non-crystalline In–Ga–Zn oxide with [In]:[Ga]:[Zn] = 10:1:1, In atom (with a share of the trapped electrons; neighbours O at 2.14, 2.15 and 2.26 Å; nearest metal In at 2.85 Å; 2.05 Å from the defect) at an O vacancy (charge 0; the missing O was bonded to 3 In and 1 Zn; nearest metals In at 2.1 Å, In at 2.1 Å, Zn at 2.6 Å, In at 2.9 Å and Zn at 3.7 Å); LAK ΔSCF on r²SCAN geometries (remark: not checked against measurements; a learned potential made the glass); core-level In 3d binding-energy shift (relative to its element's mean in the defect-free film): -0.01 eV
non-crystalline In–Ga–Zn oxide with [In]:[Ga]:[Zn] = 3:2:1, In atom (with a share of the trapped electrons; neighbours O at 2.11, 2.17, 2.20 and 2.31 Å; nearest metal Ga at 2.64 Å; 1.86 Å from the defect) at an O vacancy with one H 2.9 Å away (charge -1; as H on metal; the missing O was bonded to 1 In, 1 Ga and 2 Zn; the metals nearest to the vacant site are Ga at 1.7 Å, In at 1.9 Å, Zn at 2.2 Å, Zn at 2.3 Å and In at 3.6 Å); r²SCAN ΔSCF (remark: not checked against measurements; a learned potential made the glass; it may ionize in a larger cell; metals trap two of the electrons, and in HSE06 such forms are almost never as stable as charge +1; without the cell's charged background, about 0.2 eV higher per unit of positive charge); core-level In 3d binding-energy shift (relative to its element's mean in the defect-free film): 0.00 eV
non-crystalline In–Ga–Zn oxide with [In]:[Ga]:[Zn] = 5:1:3, In atom (with a share of the trapped electrons; neighbours O at 2.11, 2.34, 2.43 and 2.64 Å; nearest metal In at 2.97 Å; 1.62 Å from the defect) at an O vacancy holding one H (charge -1; as H on metal; the missing O was bonded to 3 In and 1 Zn; nearest metals In at 1.6 Å, In at 2.0 Å, Zn at 2.1 Å, In at 2.7 Å and In at 3.4 Å); r²SCAN ΔSCF (remark: not checked against measurements; a learned potential made the glass; it may ionize in a larger cell; metals trap two of the electrons, and in HSE06 such forms are almost never as stable as charge +1; without the cell's charged background, about 0.2 eV higher per unit of positive charge); core-level In 3d binding-energy shift (relative to its element's mean in the defect-free film): -0.03 eV
non-crystalline In–Ga–Zn oxide with [In]:[Ga]:[Zn] = 3:1:1, In atom (with a share of the trapped electrons; neighbours O at 2.21, 2.23, 2.29 and 2.42 Å; nearest metal In at 3.22 Å; 1.77 Å from the defect) at an O vacancy (charge 0; the missing O was bonded to 4 In; nearest metals In at 1.8 Å, In at 2.1 Å, In at 2.4 Å, In at 2.6 Å and In at 3.8 Å); LAK ΔSCF on r²SCAN geometries (remark: not checked against measurements; a learned potential made the glass); core-level In 3d binding-energy shift (relative to its element's mean in the defect-free film): -0.10 eV
β-Ga2O3 (space group #12), indium incorporated on the gallium sublattice paired with interstitial oxygen (In_{Ga}–O_{i}), charge -2, on the O site with 3 Ga at 1.84 to 1.94 Å and the Ga site with 6 O at 1.94 to 2.07 Å, atom: In with 7 O at 2.12 to 2.28 Å, part of the defect; r²SCAN ΔSCF (remark: such values missed their lab check, which had only other elements); core-level In 3d binding-energy shift (relative to In on Ga's site at charge 0): -0.85 eV; initial-state part of the In 3d shift (relative to In on Ga's site at charge 0): -0.81 eV; final-state (screening) part of the In 3d shift (relative to In on Ga's site at charge 0): -0.04 eV
amorphous HfO2 film on amorphous In2O3, In atom (bonded to 6 O at 2.11 to 2.32 Å; 4.3 Å from the defect's centre; 2.1 Å into the amorphous In2O3 from the interface) at an In vacancy with added 3 H (charge +6; 3.0 Å into the amorphous In2O3 from the interface) in a stack; HSE06 ΔSCF (remark: atoms' shifts narrowly missed their lab check; one small model of the interface; includes a wider rearrangement of the stack; an unsure alignment); core-level In 3d binding-energy shift (relative to the mean line inside the amorphous In2O3 without the defect): 0.54 eV
amorphous In-Zn-O with In:Zn = 2:1, In atom (with a share of the trapped electrons; neighbours O at 2.07, 2.40, 2.41 and 2.46 Å; nearest metal In at 3.00 Å; 1.59 Å from the defect) at an O vacancy (charge 0; the missing O was bonded to 3 In and 1 Zn; nearest metals In at 1.6 Å, In at 2.1 Å, In at 2.4 Å, Zn at 2.7 Å and In at 3.7 Å); HSE06 ΔSCF on r²SCAN geometries (remark: not checked against measurements; a learned potential made the glass; it may ionize in a larger cell); core-level In 3d binding-energy shift (relative to its element's mean in the defect-free film): -0.57 eV
amorphous In-Ga-Zn oxide (In:Ga:Zn = 2:1:2), In atom (neighbours O at 2.06, 2.08, 2.10, 2.15 and 2.26 Å; nearest metal Zn at 3.05 Å; 2.67 Å from the defect) at interstitial H (charge +1; as a hydroxyl; nearest metals Zn at 2.5 Å, In at 2.6 Å, In at 2.7 Å, Zn at 2.9 Å and In at 3.1 Å); LAK ΔSCF on r²SCAN geometries (remark: not checked against measurements; a learned potential made the glass; without the cell's charged background, about 0.2 eV higher per unit of positive charge); core-level In 3d binding-energy shift (relative to its element's mean in the defect-free film): 0.13 eV
amorphous In-Zn-O with In:Zn = 1:1, In atom (with a share of the trapped electrons; neighbours O at 2.11, 2.14, 2.26 and 2.46 Å; nearest metal In at 2.83 Å; 1.69 Å from the defect) at an O vacancy with one H 4.6 Å away (charge -1; as H on metal; the missing O was bonded to 3 In and 1 Zn; the metals nearest to the vacant site are In at 1.7 Å, In at 2.3 Å, In at 2.5 Å, In at 2.5 Å and Zn at 3.5 Å); HSE06 ΔSCF on r²SCAN geometries (remark: not checked against measurements; a learned potential made the glass; it may ionize in a larger cell; metals trap two of the electrons, and in HSE06 such forms are almost never as stable as charge +1; without the cell's charged background, about 0.2 eV higher per unit of positive charge); core-level In 3d binding-energy shift (relative to its element's mean in the defect-free film): -0.70 eV
amorphous In-Ga-O with In:Ga = 3:1, In atom (neighbours O at 2.09, 2.14, 2.20, 2.28 and 2.51 Å; H at 1.86 Å; nearest metal In at 3.06 Å; 1.86 Å from the defect) at an O vacancy holding one H (charge +1; as H on metal; the missing O was bonded to 3 In and 1 Ga; nearest metals In at 2.0 Å, In at 2.4 Å, Ga at 2.5 Å, In at 2.6 Å and In at 2.8 Å); LAK ΔSCF on r²SCAN geometries (remark: not checked against measurements; a learned potential made the glass; includes a lasting rearrangement of the glass; without the cell's charged background, about 0.2 eV higher per unit of positive charge); core-level In 3d binding-energy shift (relative to its element's mean in the defect-free film): 0.04 eV
amorphous Al2O3 film on amorphous In3GaZn2O8, In atom (bonded to 4 O at 2.14 to 2.44 Å and 1 Ga at 2.71 Å; 1.9 Å from the defect's centre; 0.3 Å into the amorphous In3GaZn2O8 from the interface) at an O vacancy (charge 0; 1.1 Å into the amorphous In3GaZn2O8 from the interface) in a stack; HSE06 ΔSCF (remark: atoms' shifts narrowly missed their lab check; one small model of the interface; includes a wider rearrangement of the stack; atoms move off their sites); core-level In 3d binding-energy shift (relative to the mean line inside the amorphous In3GaZn2O8 without the defect): -0.22 eV
non-crystalline In–Ga–Zn oxide with [In]:[Ga]:[Zn] = 1:4:1, In atom (with a share of the trapped electrons; neighbours O at 2.08, 2.17 and 2.19 Å; nearest metal Ga at 2.67 Å; 1.57 Å from the defect) at an O vacancy (charge 0; the missing O was bonded to 1 In, 1 Ga and 1 Zn; nearest metals Ga at 1.5 Å, In at 1.6 Å, Zn at 2.2 Å, Ga at 3.3 Å and Ga at 3.6 Å); r²SCAN ΔSCF (remark: not checked against measurements; a learned potential made the glass); core-level In 3d binding-energy shift (relative to its element's mean in the defect-free film): 0.09 eV
amorphous In-Ga-O with In:Ga = 2:1, In atom (neighbours O at 2.10, 2.10, 2.12, 2.24 and 2.26 Å; nearest metal Ga at 3.18 Å; 2.59 Å from the defect) at interstitial H (charge +1; as a hydroxyl; nearest metals In at 2.6 Å, In at 2.6 Å, In at 2.8 Å, Ga at 2.8 Å and Ga at 3.0 Å); HSE06 ΔSCF on r²SCAN geometries (remark: not checked against measurements; a learned potential made the glass; without the cell's charged background, about 0.2 eV higher per unit of positive charge); core-level In 3d binding-energy shift (relative to its element's mean in the defect-free film): 0.48 eV
wurtzite GaN (space group #186), indium incorporated on the gallium sublattice paired with the hydrogen interstitial (In_{Ga}–H_{i}), charge +1, atom: In with 4 N at 2.08 to 2.23 Å, part of the defect; HSE06 ΔSCF on r²SCAN geometries (remark: such values missed their lab check, which had only other elements); core-level In 3d binding-energy shift (relative to In on Ga's site at charge 0): 1.05 eV
amorphous In-Ga-O with In:Ga = 1:2, In atom (neighbours O at 2.02, 2.16, 2.18, 2.20, 2.26 and 2.51 Å; nearest metal Ga at 3.11 Å), non-defective cell, melt-quench realization 5; LAK ΔSCF on r²SCAN geometries (remark: not checked against measurements; a learned potential made the glass); core-level In 3d binding-energy shift (relative to its element's mean in the defect-free film): 0.05 eV
amorphous In-Ga oxide (In:Ga = 1:1), In atom (neighbours O at 2.10, 2.12, 2.13, 2.13 and 2.20 Å; nearest metal Ga at 2.95 Å; 2.36 Å from the defect) at an O vacancy (charge +2; the missing O was bonded to 1 In and 2 Ga; nearest metals Ga at 1.9 Å, Ga at 2.1 Å, In at 2.4 Å, In at 3.4 Å and In at 3.6 Å); r²SCAN ΔSCF (remark: not checked against measurements; a learned potential made the glass; without the cell's charged background, about 0.2 eV higher per unit of positive charge); core-level In 3d binding-energy shift (relative to its element's mean in the defect-free film): 0.62 eV
amorphous In-Ga-Zn oxide (In:Ga:Zn = 1:3:2), metal with a share of the trapped electrons at interstitial H (charge -1; with two electrons trapped on metals); r²SCAN ΔSCF (remark: not checked against measurements; a learned potential made the glass; without the cell's charged background, about 0.2 eV higher per unit of positive charge; some sites may ionize in a larger cell; some sites include a lasting rearrangement of the glass; most sites are probably less stable than at charge +1); core-level In 3d binding-energy shift (relative to its element's mean in the defect-free film, mean over 27 sites where that is In): -0.44 eV; core-level In 3d binding-energy shift (relative to its element's mean in the defect-free film, lowest of 27 sites where that is In): -0.90 eV; core-level In 3d binding-energy shift (relative to its element's mean in the defect-free film, highest of 27 sites where that is In): 0.10 eV; core-level In 3d binding-energy shift (relative to its element's mean in the defect-free film, mean over the 7 sites where it's bonded to 3 O): -0.52 eV; core-level In 3d binding-energy shift (relative to its element's mean in the defect-free film, mean over the 13 sites where it's bonded to 4 O): -0.41 eV; core-level In 3d binding-energy shift (relative to its element's mean in the defect-free film, mean over the 6 sites where it's bonded to 5 O): -0.42 eV
non-crystalline InGaZnO4, In atom (neighbours O at 2.06, 2.08, 2.11, 2.18 and 2.18 Å; nearest metal Zn at 3.24 Å; 2.16 Å from the defect) at an O vacancy (charge +2; the missing O was bonded to 2 In and 2 Ga; nearest metals In at 2.2 Å, Ga at 2.3 Å, Ga at 2.4 Å, In at 2.7 Å and Ga at 3.3 Å); HSE06 ΔSCF on r²SCAN geometries (remark: not checked against measurements; a learned potential made the glass; without the cell's charged background, about 0.2 eV higher per unit of positive charge); core-level In 3d binding-energy shift (relative to its element's mean in the defect-free film): 0.42 eV
amorphous In-Ga-Zn oxide (In:Ga:Zn = 4:1:1), In atom (neighbours O at 2.09, 2.09, 2.13, 2.15, 2.29 and 2.48 Å; nearest metal Zn at 2.98 Å; 3.23 Å from the defect) at interstitial H (charge +1; as a hydroxyl; nearest metals In at 2.7 Å, Zn at 2.7 Å, Zn at 2.8 Å, In at 2.8 Å and In at 2.9 Å); HSE06 ΔSCF on r²SCAN geometries (remark: not checked against measurements; a learned potential made the glass; without the cell's charged background, about 0.2 eV higher per unit of positive charge); core-level In 3d binding-energy shift (relative to its element's mean in the defect-free film): -0.02 eV
amorphous In-Zn-O with In:Zn = 1:5, In atom (neighbours O at 2.06, 2.09, 2.20, 2.25, 2.30 and 2.31 Å; nearest metal Zn at 2.85 Å), non-defective cell, melt-quench realization 3; LAK ΔSCF on r²SCAN geometries (remark: not checked against measurements; a learned potential made the glass); core-level In 3d binding-energy shift (relative to its element's mean in the defect-free film): -0.36 eV
amorphous In-Zn-O with In:Zn = 1:2, In atom (neighbours O at 2.03, 2.06, 2.10, 2.17 and 2.36 Å; nearest metal Zn at 3.00 Å; 1.95 Å from the defect) at an O vacancy (charge +2; the missing O was bonded to 2 In and 2 Zn; nearest metals Zn at 1.9 Å, In at 1.9 Å, Zn at 2.0 Å, In at 2.5 Å and Zn at 3.0 Å); r²SCAN ΔSCF (remark: not checked against measurements; a learned potential made the glass; without the cell's charged background, about 0.2 eV higher per unit of positive charge); core-level In 3d binding-energy shift (relative to its element's mean in the defect-free film): 0.35 eV
non-crystalline In2O3, In atom (neighbours O at 2.06, 2.10, 2.15, 2.17 and 2.18 Å; nearest metal In at 2.93 Å; 2.42 Å from the defect) at an O vacancy (charge +2; the missing O was bonded to 4 In; nearest metals In at 2.4 Å, In at 2.4 Å, In at 2.4 Å, In at 2.5 Å and In at 3.1 Å); HSE06 ΔSCF on r²SCAN geometries (remark: not checked against measurements; a learned potential made the glass; without the cell's charged background, about 0.2 eV higher per unit of positive charge); core-level In 3d binding-energy shift (relative to its element's mean in the defect-free film): 0.07 eV
amorphous In-Ga-Zn oxide (In:Ga:Zn = 5:1:6), In atom (with a share of the trapped electrons; neighbours O at 2.15, 2.17, 2.24 and 2.49 Å; nearest metal Zn at 2.72 Å; 3.1 Å from the defect) at interstitial H (charge -1; as a hydroxyl; nearest metals Zn at 2.4 Å, Zn at 2.4 Å, In at 2.6 Å, In at 2.7 Å and Ga at 3.1 Å); r²SCAN ΔSCF (remark: not checked against measurements; a learned potential made the glass; it may ionize in a larger cell; metals trap two of the electrons, and in HSE06 such forms are almost never as stable as charge +1; without the cell's charged background, about 0.2 eV higher per unit of positive charge); core-level In 3d binding-energy shift (relative to its element's mean in the defect-free film): -0.55 eV
amorphous In-Zn-O with In:Zn = 5:1, metal with a share of the trapped electrons at interstitial H (charge -1; with two electrons trapped on metals); HSE06 ΔSCF on r²SCAN geometries (remark: not checked against measurements; a learned potential made the glass; without the cell's charged background, about 0.2 eV higher per unit of positive charge; most sites may ionize in a larger cell; some sites aren't minima in HSE06; most sites include a lasting rearrangement of the glass; most sites are probably less stable than at charge +1); core-level In 3d binding-energy shift (relative to its element's mean in the defect-free film, mean over 44 sites where that is In): -0.42 eV; core-level In 3d binding-energy shift (relative to its element's mean in the defect-free film, lowest of 44 sites where that is In): -0.87 eV; core-level In 3d binding-energy shift (relative to its element's mean in the defect-free film, highest of 44 sites where that is In): 0.03 eV; core-level In 3d binding-energy shift (relative to its element's mean in the defect-free film, mean over the 13 sites where it's bonded to 3 O): -0.35 eV; core-level In 3d binding-energy shift (relative to its element's mean in the defect-free film, mean over the 17 sites where it's bonded to 4 O): -0.44 eV; core-level In 3d binding-energy shift (relative to its element's mean in the defect-free film, mean over the 14 sites where it's bonded to 5 O): -0.46 eV